Relaxed structures from a DFT study of Sc on Si's site at the C core of the basal 30° Shockley partial in SiC (P63mc)

They can include metastable forms and reference structures, such as a clean host or a free molecule. Learned potentials proposed many of the starting structures, and made any amorphous part.

The defect in the dipole's cell (C448ScSi447, charge -1), relaxed in r2SCAN:
896
Lattice="19.1785 -20.1684 -0.681 18.2296 20.1684 0.7312 0 0 12.3107" pbc="T T T"
Si 17.152 0.311 0.037
Si 20.819 -2.199 0.136
C 15.403 -0.331 0.094
Si 11.931 0.256 0.062
C 17.264 -17.957 0.188
Si 20.83 -17.333 0.189
C 20.882 -15.442 0.246
C 20.898 -5.353 0.244
Si 19.106 -4.729 0.231
C 19.055 -2.834 0.161
C 24.433 -2.799 0.187
Si 15.493 -2.219 0.196
Si 26.209 -2.137 0.198
C 15.55 -15.434 0.284
Si 19.111 -14.809 0.257
C 19.138 -12.913 0.29
C 24.496 -12.924 0.314
Si 15.584 -12.288 0.324
Si 20.925 -12.29 0.29
C 15.592 -10.403 0.325
C 20.931 -10.397 0.302
Si 17.369 -9.772 0.302
Si 22.715 -9.763 0.324
C 17.362 -7.88 0.285
C 22.706 -7.86 0.318
Si 15.583 -7.261 0.299
Si 20.919 -7.244 0.285
C 15.564 -5.377 0.272
Si 13.783 -4.756 0.311
Si 24.474 -4.696 0.28
C 13.745 -2.868 0.275
Si 10.252 -2.296 0.333
C 13.804 -12.903 0.364
C 10.257 -10.391 0.427
C 26.285 -10.395 0.387
Si 12.037 -9.773 0.375
C 12.033 -7.893 0.356
Si 10.253 -7.284 0.416
Si 26.285 -7.211 0.393
C 10.25 -5.414 0.419
C 26.281 -5.297 0.36
Si 28.071 -9.767 0.452
C 28.066 -7.852 0.479
Si 8.481 -4.78 0.491
Si 29.894 -4.698 0.544
C 8.489 -2.904 0.529
C 31.672 -5.348 0.597
C 29.939 -2.8 0.603
Si 4.995 -2.222 0.643
Si 8.652 0.263 0.588
C 3.216 -2.847 0.66
Si 31.752 -2.191 0.689
C 5.066 -0.331 0.739
C 31.878 -0.296 0.835
Si 3.321 0.312 0.769
Si 35.418 0.321 0.834
Si 30.142 0.345 0.909
C 3.414 2.202 0.865
Si 7.06 2.784 0.93
C 30.201 2.243 1.025
Si 33.737 2.846 0.959
C 7.084 4.691 0.994
Si 5.305 5.336 0.961
Si 7.108 7.867 1.039
C 8.788 2.084 1.064
Si 28.48 2.972 1.143
Si 10.697 5.318 1.123
Si 32.016 5.375 1.069
C 10.703 7.24 1.143
C 28.491 4.828 1.164
Si 26.711 5.421 1.242
C 26.709 7.298 1.233
Si 12.476 7.861 1.217
Si 28.488 7.905 1.173
C 12.47 9.763 1.221
Si 24.926 10.399 1.227
C 24.928 12.279 1.221
Si 12.472 12.924 1.25
C 25.001 2.253 1.318
C 12.509 4.689 1.279
C 23.185 4.753 1.326
Si 16.081 5.348 1.341
Si 21.406 5.372 1.348
C 16.055 7.247 1.291
C 21.385 7.264 1.313
Si 17.828 7.875 1.31
Si 23.154 7.896 1.287
C 17.819 9.765 1.296
C 23.15 9.775 1.266
Si 14.25 10.393 1.265
Si 19.596 10.398 1.294
C 14.255 12.295 1.284
C 19.603 12.292 1.299
Si 17.827 12.915 1.308
Si 23.157 12.908 1.268
C 17.851 14.805 1.338
C 23.171 14.788 1.296
Si 16.08 15.439 1.338
Si 21.408 15.43 1.333
Si 25.075 0.353 1.439
C 19.718 2.215 1.435
Si 12.597 2.778 1.395
Si 17.93 2.836 1.439
Si 23.227 2.865 1.376
C 17.872 4.725 1.368
C 16.129 17.334 1.398
Si 17.92 17.964 1.413
C 23.345 -0.297 1.53
Si 19.812 0.32 1.54
C 14.413 2.194 1.474
C 17.997 19.859 1.49
C 18.066 -0.322 1.582
Si 14.472 0.303 1.618
C 19.922 -17.96 1.714
Si 18.162 -17.329 1.735
C 16.397 -2.847 1.735
C 21.732 -2.822 1.698
Si 18.152 -2.21 1.69
Si 23.502 -2.181 1.691
C 12.689 -0.37 1.71
C 18.211 -15.439 1.791
Si 16.444 -14.805 1.822
Si 21.79 -14.816 1.794
C 21.815 -12.915 1.827
Si 18.251 -12.29 1.834
Si 23.605 -12.295 1.849
C 18.259 -10.402 1.839
Si 20.039 -9.768 1.838
C 14.695 -7.881 1.847
C 20.031 -7.872 1.825
Si 18.249 -7.253 1.817
C 18.227 -5.365 1.782
C 23.582 -5.333 1.821
Si 16.442 -4.739 1.794
Si 21.783 -4.717 1.777
C 27.207 -2.72 1.817
Si 12.837 -2.239 1.813
C 16.469 -12.912 1.854
Si 12.923 -12.274 1.914
C 12.927 -10.398 1.906
C 23.608 -10.395 1.869
Si 14.702 -9.771 1.867
Si 25.394 -9.758 1.915
C 25.387 -7.844 1.922
Si 12.913 -7.265 1.883
Si 23.598 -7.23 1.862
C 12.895 -5.38 1.867
Si 11.114 -4.754 1.94
Si 27.191 -4.654 1.905
C 11.07 -2.83 1.946
Si 9.364 -9.774 1.974
C 9.362 -7.899 1.96
Si 7.589 -7.275 2.019
Si 28.965 -7.223 2.035
C 7.597 -5.402 2.04
C 28.975 -5.316 2.052
Si 5.836 -4.752 2.1
Si 7.661 -2.263 2.111
Si 29.051 -2.159 2.144
Si 32.58 -4.722 2.16
C 5.871 -2.863 2.156
C 32.63 -2.824 2.226
Si 2.344 -2.209 2.21
C 7.813 -0.384 2.189
Si 34.429 -2.201 2.264
C 2.412 -0.315 2.285
Si 0.662 0.319 2.31
Si 6.02 0.29 2.267
Si 27.636 0.551 2.348
C 34.517 -0.306 2.362
Si 32.76 0.33 2.4
C 6.102 2.176 2.434
Si 4.335 2.818 2.422
C 29.274 -0.292 2.454
C 32.841 2.22 2.493
C 4.387 4.713 2.484
Si 9.774 2.721 2.589
Si 31.091 2.862 2.565
C 9.794 4.651 2.628
C 31.124 4.751 2.614
Si 8.004 5.308 2.552
C 8.009 7.227 2.582
C 27.621 2.37 2.706
Si 29.37 5.419 2.695
C 29.376 7.296 2.704
Si 9.796 7.857 2.658
C 9.786 9.764 2.685
Si 11.569 10.395 2.749
Si 25.854 2.918 2.827
C 25.829 4.792 2.8
Si 13.4 5.331 2.812
Si 24.056 5.397 2.848
C 13.382 7.236 2.771
C 24.044 7.282 2.823
Si 15.156 7.866 2.819
Si 25.818 7.904 2.778
C 15.146 9.762 2.811
C 20.486 9.77 2.831
C 25.816 9.777 2.758
Si 16.926 10.395 2.832
Si 22.262 10.402 2.81
C 11.57 12.304 2.775
C 16.932 12.292 2.843
C 22.267 12.289 2.81
Si 15.152 12.916 2.832
Si 20.494 12.914 2.838
C 11.625 2.133 2.913
C 22.363 2.23 2.935
C 15.203 4.719 2.886
C 20.532 4.736 2.9
Si 18.748 5.361 2.899
C 18.723 7.256 2.856
Si 20.494 7.884 2.85
C 15.177 14.809 2.862
C 20.514 14.8 2.867
Si 18.747 15.435 2.886
C 18.791 17.329 2.942
C 26.057 -0.246 2.992
C 17.068 2.206 2.997
Si 15.275 2.828 2.981
Si 20.583 2.847 2.96
C 15.418 -0.337 3.146
C 20.704 -0.311 3.098
Si 17.161 0.311 3.1
Si 22.449 0.335 3.05
C 19.053 -2.834 3.242
Si 20.817 -2.199 3.216
C 17.262 -17.956 3.264
Si 20.827 -17.334 3.265
C 20.882 -15.442 3.323
Si 19.111 -14.809 3.335
C 15.566 -5.378 3.347
C 20.897 -5.353 3.323
Si 19.106 -4.729 3.31
C 13.749 -2.873 3.337
C 24.45 -2.786 3.263
Si 15.497 -2.223 3.264
Si 26.237 -2.117 3.282
Si 11.801 0.257 3.296
C 15.55 -15.434 3.361
C 13.805 -12.903 3.441
C 19.138 -12.913 3.367
C 24.498 -12.924 3.39
Si 15.584 -12.288 3.4
Si 20.924 -12.29 3.368
C 15.592 -10.404 3.399
C 20.931 -10.398 3.38
Si 17.369 -9.772 3.379
Si 22.714 -9.764 3.401
C 12.034 -7.894 3.433
C 17.363 -7.88 3.361
C 22.705 -7.862 3.396
Si 15.584 -7.261 3.376
Si 20.919 -7.245 3.363
C 26.283 -5.297 3.436
Si 13.785 -4.759 3.385
Si 24.48 -4.689 3.357
C 10.256 -10.39 3.505
C 26.287 -10.401 3.463
Si 12.037 -9.774 3.451
Si 28.07 -9.766 3.531
Si 10.253 -7.286 3.484
Si 26.285 -7.21 3.47
C 10.249 -5.418 3.488
C 28.066 -7.851 3.557
Si 8.476 -4.792 3.58
Si 29.893 -4.699 3.626
C 8.475 -2.923 3.639
Si 10.229 -2.315 3.592
C 31.672 -5.349 3.675
C 3.215 -2.847 3.731
C 29.935 -2.802 3.693
Si 4.996 -2.223 3.711
Si 31.747 -2.187 3.773
C 5.072 -0.33 3.78
Si 3.321 0.311 3.825
Si 8.592 0.266 3.823
C 31.858 -0.292 3.931
Si 35.418 0.321 3.911
C 3.412 2.2 3.938
Si 30.101 0.353 4.005
Si 7.034 2.799 4.004
Si 33.736 2.847 4.036
Si 5.299 5.34 4.037
C 8.817 2.141 4.075
C 30.204 2.241 4.109
C 7.08 4.695 4.07
Si 32.017 5.375 4.146
Si 7.113 7.858 4.116
C 10.218 -0.508 4.152
Si 28.475 2.929 4.23
C 28.486 4.804 4.245
Si 10.698 5.294 4.196
C 10.692 7.214 4.205
C 12.507 4.69 4.343
Si 26.713 5.416 4.32
C 26.71 7.295 4.31
Si 12.474 7.852 4.29
Si 28.487 7.907 4.251
C 12.465 9.756 4.298
C 23.15 9.776 4.344
Si 14.248 10.39 4.343
Si 24.926 10.4 4.304
C 24.929 12.28 4.297
Si 12.472 12.923 4.328
Si 23.158 12.908 4.343
C 25.002 2.262 4.392
Si 12.541 2.795 4.44
C 17.872 4.726 4.448
C 23.185 4.754 4.403
Si 16.08 5.351 4.42
Si 21.407 5.373 4.425
C 16.057 7.249 4.372
C 21.386 7.265 4.391
Si 17.829 7.877 4.389
Si 23.155 7.897 4.364
C 17.819 9.766 4.373
Si 19.597 10.399 4.372
C 14.253 12.292 4.361
C 19.603 12.292 4.377
Si 17.827 12.915 4.386
C 17.851 14.804 4.416
C 23.172 14.789 4.369
Si 16.08 15.438 4.415
Si 21.408 15.43 4.408
Si 25.115 0.37 4.5
C 14.369 2.192 4.513
C 19.718 2.215 4.518
Si 17.931 2.836 4.521
Si 23.229 2.866 4.451
C 16.129 17.333 4.475
Si 17.919 17.963 4.491
C 23.367 -0.288 4.59
Si 19.804 0.32 4.622
C 17.996 19.858 4.568
C 18.05 -0.322 4.665
Si 14.541 0.298 4.672
C 19.919 -17.961 4.788
Si 18.159 -17.33 4.811
C 16.388 -2.844 4.816
C 21.737 -2.82 4.772
Si 18.147 -2.209 4.769
Si 23.508 -2.174 4.764
C 12.851 -0.367 4.757
C 18.21 -15.439 4.868
Si 16.443 -14.805 4.9
Si 21.787 -14.813 4.872
C 16.468 -12.911 4.932
C 21.815 -12.914 4.905
Si 18.25 -12.289 4.911
Si 23.607 -12.296 4.927
C 18.258 -10.401 4.917
C 23.609 -10.396 4.947
Si 14.707 -9.777 4.944
Si 20.038 -9.768 4.916
C 14.706 -7.894 4.924
C 20.03 -7.872 4.903
Si 18.247 -7.253 4.895
Si 23.598 -7.23 4.938
C 12.929 -5.421 4.944
C 18.224 -5.365 4.86
C 23.584 -5.334 4.895
Si 16.438 -4.738 4.873
Si 21.786 -4.716 4.853
C 27.198 -2.73 4.898
Si 12.876 -2.26 4.882
Si 12.924 -12.274 4.99
C 12.928 -10.397 4.983
Si 25.394 -9.76 4.992
C 9.365 -7.892 5.039
C 25.388 -7.846 4.998
Si 12.93 -7.286 4.961
Si 11.154 -4.837 5.015
Si 27.189 -4.657 4.983
C 11.169 -3.01 5.016
Si 9.366 -9.77 5.052
Si 7.587 -7.28 5.098
Si 28.964 -7.224 5.113
C 7.588 -5.411 5.12
C 28.973 -5.319 5.131
Si 5.827 -4.758 5.178
Si 32.582 -4.723 5.237
C 5.84 -2.874 5.234
Si 7.6 -2.254 5.187
Si 29.022 -2.147 5.223
C 32.635 -2.827 5.302
Si 2.349 -2.21 5.287
Si 34.431 -2.201 5.341
C 7.608 -0.363 5.274
C 2.426 -0.316 5.359
C 34.524 -0.306 5.437
Si 0.667 0.317 5.386
Si 5.922 0.3 5.353
C 29.161 -0.261 5.515
Si 32.772 0.331 5.469
C 6.088 2.185 5.504
Si 4.323 2.829 5.496
C 32.845 2.221 5.571
Si 31.095 2.864 5.64
C 4.383 4.719 5.56
Si 8.001 5.306 5.633
Si 9.792 2.736 5.663
C 9.796 4.652 5.703
C 31.125 4.752 5.691
C 8.007 7.222 5.662
Si 9.793 7.846 5.733
C 27.592 2.374 5.779
Si 29.371 5.422 5.764
C 13.376 7.229 5.848
C 29.377 7.297 5.778
C 9.786 9.757 5.76
C 25.816 9.779 5.836
Si 11.568 10.391 5.827
C 10.24 -0.519 5.892
Si 25.839 2.929 5.902
C 25.824 4.798 5.879
Si 13.392 5.323 5.893
Si 24.053 5.401 5.926
C 18.725 7.256 5.934
C 24.043 7.284 5.901
Si 15.154 7.865 5.897
Si 20.496 7.885 5.928
Si 25.818 7.905 5.855
C 15.144 9.76 5.889
C 20.487 9.77 5.909
Si 16.925 10.393 5.91
Si 22.262 10.402 5.887
C 11.569 12.302 5.852
C 16.931 12.291 5.921
C 22.268 12.29 5.887
Si 15.152 12.914 5.91
Si 20.495 12.915 5.916
C 15.178 14.807 5.939
C 20.515 14.801 5.944
C 25.95 -0.284 6.048
C 11.638 2.155 5.975
C 22.369 2.23 6.012
Si 15.237 2.823 6.047
Si 20.59 2.847 6.037
C 15.193 4.714 5.961
C 20.535 4.736 5.977
Si 18.751 5.362 5.976
Si 18.748 15.436 5.963
C 18.793 17.33 6.019
Si 22.462 0.335 6.118
Si 27.591 0.555 6.143
C 17.043 2.206 6.069
C 20.715 -0.312 6.171
Si 11.864 0.266 6.205
Si 17.15 0.311 6.194
C 17.263 -17.957 6.343
Si 20.82 -17.333 6.339
C 19.057 -2.835 6.317
C 24.434 -2.799 6.342
Si 20.821 -2.2 6.292
C 15.4 -0.331 6.251
C 15.549 -15.434 6.439
C 20.879 -15.441 6.4
Si 19.109 -14.808 6.412
C 19.137 -12.913 6.444
Si 20.924 -12.29 6.445
C 17.362 -7.879 6.44
Si 20.919 -7.244 6.44
C 15.563 -5.377 6.428
C 20.899 -5.354 6.399
Si 19.107 -4.729 6.386
Si 24.474 -4.696 6.435
C 13.744 -2.864 6.432
Si 15.493 -2.219 6.352
Si 26.21 -2.137 6.354
C 13.804 -12.903 6.519
C 24.499 -12.927 6.468
Si 15.584 -12.288 6.48
C 15.592 -10.404 6.48
C 20.931 -10.397 6.457
C 26.286 -10.402 6.54
Si 12.037 -9.775 6.531
Si 17.369 -9.772 6.457
Si 22.714 -9.763 6.479
C 12.033 -7.895 6.511
C 22.706 -7.86 6.473
Si 15.583 -7.261 6.454
Si 26.284 -7.21 6.548
C 26.281 -5.297 6.515
Si 13.782 -4.755 6.467
Si 10.247 -2.319 6.487
C 10.257 -10.391 6.582
Si 28.069 -9.766 6.607
C 28.065 -7.852 6.633
Si 10.253 -7.286 6.571
C 10.25 -5.417 6.574
Si 8.478 -4.789 6.644
Si 29.895 -4.698 6.699
C 8.485 -2.917 6.677
Si 8.653 0.24 6.727
C 31.672 -5.349 6.752
C 3.213 -2.848 6.814
C 29.939 -2.8 6.759
Si 4.992 -2.225 6.795
Si 31.752 -2.191 6.844
C 5.057 -0.334 6.885
Si 3.313 0.312 6.919
C 31.878 -0.296 6.991
Si 35.417 0.321 6.989
C 3.398 2.201 7.008
Si 30.142 0.345 7.065
C 8.83 2.107 7.093
Si 7.03 2.781 7.074
Si 33.736 2.846 7.115
C 7.084 4.682 7.147
Si 5.3 5.335 7.116
C 30.202 2.243 7.18
Si 32.016 5.375 7.224
Si 7.112 7.858 7.197
Si 28.481 2.972 7.298
C 28.491 4.828 7.319
Si 10.691 5.291 7.286
C 10.689 7.211 7.281
Si 28.488 7.905 7.328
C 12.496 4.684 7.43
Si 26.711 5.421 7.398
C 16.057 7.247 7.446
C 26.709 7.298 7.388
Si 12.472 7.849 7.369
Si 23.155 7.897 7.442
C 12.464 9.754 7.376
C 23.15 9.775 7.422
Si 14.247 10.389 7.421
Si 19.596 10.399 7.449
Si 24.926 10.399 7.383
C 14.253 12.291 7.439
C 24.928 12.278 7.376
Si 12.471 12.923 7.405
Si 23.157 12.907 7.423
C 25.003 2.253 7.474
Si 12.512 2.787 7.539
Si 23.229 2.865 7.531
C 17.872 4.726 7.521
C 23.186 4.753 7.481
Si 16.08 5.35 7.494
Si 21.408 5.373 7.504
C 21.386 7.265 7.469
Si 17.83 7.876 7.465
C 17.819 9.766 7.451
C 19.603 12.292 7.454
Si 17.827 12.915 7.464
C 17.851 14.804 7.493
C 23.171 14.787 7.45
Si 16.079 15.438 7.493
Si 21.407 15.429 7.488
Si 25.076 0.353 7.595
C 14.341 2.189 7.595
C 19.718 2.215 7.587
Si 17.93 2.837 7.588
C 16.129 17.334 7.553
Si 17.919 17.963 7.568
C 17.996 19.858 7.645
C 18.067 -0.324 7.734
C 23.347 -0.297 7.685
Si 19.813 0.32 7.694
Si 18.154 -2.211 7.844
Si 23.503 -2.181 7.847
Si 14.452 0.298 7.763
C 19.922 -17.959 7.868
Si 18.161 -17.329 7.89
C 18.211 -15.439 7.946
Si 21.788 -14.814 7.949
C 18.228 -5.366 7.937
Si 16.443 -4.74 7.948
Si 21.784 -4.718 7.932
C 16.399 -2.849 7.889
C 21.733 -2.823 7.853
C 12.662 -0.351 7.852
Si 16.444 -14.805 7.978
C 16.469 -12.912 8.009
C 21.814 -12.914 7.981
Si 18.251 -12.29 7.989
Si 23.605 -12.295 8.005
C 18.259 -10.401 7.995
C 23.608 -10.395 8.023
Si 14.702 -9.771 8.022
Si 20.039 -9.768 7.993
C 14.695 -7.882 8.002
C 20.031 -7.872 7.98
Si 12.913 -7.266 8.037
Si 18.249 -7.253 7.972
Si 23.598 -7.23 8.017
C 12.893 -5.382 8.021
C 23.582 -5.333 7.976
C 27.207 -2.72 7.972
Si 12.827 -2.233 7.963
Si 12.923 -12.275 8.069
C 12.927 -10.398 8.062
Si 9.364 -9.774 8.13
Si 25.393 -9.758 8.068
C 9.362 -7.9 8.116
C 25.387 -7.844 8.075
Si 11.112 -4.756 8.097
Si 27.191 -4.654 8.06
C 11.065 -2.832 8.102
Si 7.588 -7.277 8.175
Si 28.965 -7.223 8.191
C 7.596 -5.404 8.196
C 28.975 -5.316 8.207
Si 5.834 -4.755 8.255
Si 32.58 -4.722 8.315
C 5.865 -2.867 8.309
Si 7.653 -2.274 8.253
Si 29.051 -2.159 8.299
C 7.797 -0.404 8.311
C 32.63 -2.824 8.382
Si 2.345 -2.209 8.365
Si 34.43 -2.201 8.419
C 2.412 -0.315 8.44
Si 6.006 0.284 8.41
C 34.517 -0.306 8.518
Si 0.662 0.319 8.465
Si 27.636 0.551 8.504
C 29.274 -0.292 8.61
Si 32.76 0.33 8.556
C 6.062 2.173 8.554
C 32.842 2.22 8.649
Si 4.312 2.819 8.56
C 4.383 4.714 8.637
Si 9.722 2.704 8.732
Si 31.091 2.862 8.721
Si 7.994 5.304 8.719
C 8.007 7.224 8.741
C 9.783 4.638 8.787
C 31.124 4.751 8.77
Si 9.793 7.856 8.807
C 9.784 9.763 8.834
C 27.622 2.37 8.862
Si 29.37 5.419 8.85
C 13.38 7.23 8.922
C 29.376 7.296 8.859
Si 25.818 7.904 8.934
C 25.815 9.777 8.914
Si 11.568 10.393 8.905
C 11.569 12.303 8.929
Si 25.854 2.918 8.983
C 15.199 4.713 9.032
C 25.829 4.792 8.955
Si 13.396 5.325 8.971
Si 24.056 5.397 9.004
C 18.724 7.255 9.011
C 24.044 7.282 8.979
Si 15.156 7.864 8.973
Si 20.494 7.884 9.005
C 15.145 9.76 8.966
C 20.486 9.77 8.987
Si 16.925 10.394 8.987
Si 22.262 10.402 8.965
C 16.931 12.291 8.998
C 22.267 12.289 8.965
Si 15.152 12.916 8.987
Si 20.494 12.914 8.994
C 15.177 14.809 9.017
C 20.514 14.8 9.022
Si 18.747 15.435 9.041
C 26.057 -0.246 9.148
C 11.588 2.133 9.102
C 17.06 2.204 9.132
C 22.363 2.23 9.089
Si 15.264 2.822 9.109
Si 20.583 2.847 9.113
C 20.532 4.736 9.054
Si 18.748 5.36 9.053
C 18.791 17.329 9.097
Si 17.157 0.308 9.247
Si 22.45 0.335 9.205
C 15.413 -0.34 9.288
C 20.705 -0.312 9.252
C 17.265 -17.956 9.421
Si 20.829 -17.334 9.42
C 19.054 -2.835 9.397
C 24.45 -2.786 9.419
Si 15.494 -2.226 9.413
Si 20.817 -2.199 9.371
Si 26.238 -2.117 9.437
C 15.55 -15.434 9.517
C 20.882 -15.442 9.478
Si 19.111 -14.809 9.49
C 19.138 -12.913 9.522
C 24.494 -12.921 9.544
Si 20.924 -12.29 9.523
C 20.931 -10.398 9.535
Si 17.37 -9.772 9.534
C 17.363 -7.88 9.516
Si 15.584 -7.262 9.532
Si 20.919 -7.245 9.518
C 15.565 -5.379 9.502
C 20.897 -5.354 9.478
Si 13.784 -4.761 9.536
Si 19.106 -4.729 9.465
Si 24.48 -4.689 9.512
C 13.747 -2.877 9.482
Si 11.787 0.248 9.46
C 13.805 -12.903 9.597
Si 15.584 -12.288 9.556
Si 26.285 -12.302 9.593
C 15.592 -10.403 9.555
C 26.285 -10.395 9.614
Si 12.036 -9.774 9.607
Si 22.714 -9.764 9.557
C 12.033 -7.893 9.588
C 22.706 -7.861 9.551
Si 10.252 -7.285 9.64
Si 26.285 -7.211 9.625
C 10.247 -5.416 9.645
C 26.283 -5.298 9.591
C 10.256 -10.39 9.66
Si 28.07 -9.767 9.686
C 28.067 -7.852 9.711
Si 8.475 -4.789 9.735
C 31.672 -5.349 9.83
Si 29.893 -4.699 9.782
C 8.469 -2.919 9.79
C 29.935 -2.802 9.849
Si 10.223 -2.308 9.75
C 3.216 -2.847 9.887
Si 4.997 -2.223 9.867
Si 31.747 -2.186 9.929
C 5.074 -0.331 9.935
Si 8.549 0.239 9.942
Si 3.324 0.312 9.981
C 8.64 2.054 10.028
C 31.858 -0.292 10.087
Si 35.42 0.321 10.067
C 3.413 2.201 10.092
Si 6.983 2.785 10.126
Si 30.102 0.353 10.16
Si 33.737 2.846 10.192
C 7.072 4.692 10.228
Si 5.299 5.341 10.195
C 10.203 -0.495 10.308
C 30.204 2.241 10.264
Si 32.017 5.375 10.302
C 10.702 7.24 10.342
Si 28.475 2.929 10.385
C 28.486 4.804 10.401
Si 10.696 5.322 10.368
Si 12.477 7.86 10.442
Si 28.487 7.908 10.406
C 25.001 2.262 10.547
C 12.511 4.684 10.505
Si 26.713 5.416 10.476
C 16.055 7.244 10.525
C 21.386 7.265 10.546
C 26.71 7.295 10.466
Si 17.828 7.875 10.543
Si 23.154 7.897 10.519
C 12.469 9.762 10.453
C 17.819 9.765 10.528
C 23.15 9.776 10.499
Si 14.25 10.392 10.499
Si 19.596 10.398 10.527
Si 24.926 10.4 10.46
C 14.254 12.294 10.517
C 19.603 12.291 10.532
C 24.929 12.28 10.454
Si 12.472 12.923 10.483
Si 17.827 12.915 10.542
Si 23.157 12.907 10.499
C 23.171 14.788 10.526
C 14.415 2.185 10.646
Si 12.604 2.781 10.623
Si 23.228 2.866 10.606
C 17.87 4.724 10.599
C 23.185 4.754 10.558
Si 16.078 5.345 10.572
Si 21.407 5.373 10.58
C 17.851 14.804 10.571
Si 16.08 15.438 10.571
Si 21.408 15.43 10.564
C 16.13 17.334 10.63
Si 17.92 17.964 10.646
C 23.366 -0.288 10.745
Si 25.115 0.37 10.655
C 19.714 2.214 10.667
Si 17.925 2.833 10.667
C 17.998 19.859 10.724
C 18.048 -0.322 10.815
Si 14.545 0.29 10.819
Si 19.802 0.319 10.774
C 19.926 -17.96 10.947
C 21.736 -2.82 10.928
Si 18.145 -2.209 10.922
Si 23.508 -2.174 10.919
C 12.86 -0.394 10.894
Si 18.163 -17.33 10.968
C 18.212 -15.44 11.024
Si 21.788 -14.813 11.028
C 18.224 -5.364 11.015
Si 16.437 -4.738 11.027
Si 21.785 -4.716 11.009
C 16.386 -2.844 10.968
Si 12.878 -2.269 11.03
Si 16.444 -14.805 11.056
C 16.468 -12.912 11.087
C 21.813 -12.913 11.06
Si 12.924 -12.273 11.146
Si 18.251 -12.29 11.067
Si 23.605 -12.295 11.083
C 12.928 -10.396 11.139
C 18.259 -10.401 11.073
C 23.609 -10.395 11.102
Si 14.707 -9.776 11.1
Si 20.039 -9.768 11.071
Si 25.394 -9.758 11.147
C 14.705 -7.893 11.08
C 20.03 -7.872 11.058
Si 12.929 -7.284 11.116
Si 18.247 -7.253 11.05
Si 23.599 -7.23 11.093
C 12.927 -5.418 11.098
C 23.583 -5.333 11.05
Si 27.189 -4.657 11.138
C 27.198 -2.73 11.054
Si 9.366 -9.77 11.208
C 9.365 -7.891 11.194
C 25.388 -7.844 11.154
Si 11.152 -4.832 11.171
C 11.165 -3.003 11.172
Si 7.588 -7.276 11.255
Si 28.965 -7.225 11.269
C 7.589 -5.406 11.277
C 28.973 -5.319 11.286
Si 5.827 -4.757 11.335
Si 7.598 -2.251 11.348
Si 32.582 -4.723 11.392
C 5.839 -2.875 11.391
Si 2.352 -2.209 11.443
Si 29.022 -2.147 11.378
C 7.608 -0.37 11.439
C 32.635 -2.827 11.457
Si 34.432 -2.201 11.496
C 2.432 -0.315 11.517
Si 0.671 0.317 11.543
Si 5.926 0.302 11.512
C 34.524 -0.306 11.592
Si 32.772 0.331 11.624
C 29.161 -0.261 11.67
C 6.085 2.184 11.665
C 32.846 2.221 11.726
Sc 9.901 2.669 11.691
Si 4.328 2.829 11.656
C 4.382 4.721 11.717
Si 31.095 2.864 11.795
C 31.126 4.752 11.846
Si 8.01 5.327 11.795
C 7.99 7.247 11.816
C 27.592 2.374 11.934
C 9.795 4.827 11.88
Si 29.372 5.422 11.919
C 29.377 7.297 11.933
Si 9.793 7.84 11.89
C 9.787 9.758 11.914
C 10.26 -0.481 12.048
C 25.823 4.798 12.035
C 13.376 7.234 12.002
Si 25.818 7.905 12.01
C 15.146 9.761 12.044
C 25.816 9.779 11.991
Si 11.569 10.393 11.983
Si 22.262 10.402 12.043
C 11.569 12.304 12.007
C 22.268 12.29 12.043
Si 25.839 2.929 12.057
C 15.198 4.711 12.116
C 20.533 4.735 12.131
Si 13.395 5.325 12.055
Si 18.749 5.359 12.13
Si 24.052 5.401 12.081
C 18.724 7.254 12.089
C 24.043 7.284 12.056
Si 15.153 7.865 12.051
Si 20.494 7.884 12.083
C 20.487 9.77 12.065
Si 16.925 10.394 12.065
C 16.932 12.291 12.076
Si 15.153 12.916 12.065
Si 20.495 12.915 12.071
C 15.178 14.808 12.094
C 20.516 14.801 12.1
Si 18.749 15.436 12.119
C 25.949 -0.284 12.204
C 11.92 2.083 12.187
C 17.056 2.205 12.222
C 22.366 2.23 12.166
Si 15.257 2.817 12.207
Si 20.585 2.846 12.191
C 18.795 17.33 12.175
C 20.712 -0.312 12.325
Si 22.461 0.335 12.273
Si 27.591 0.555 12.298
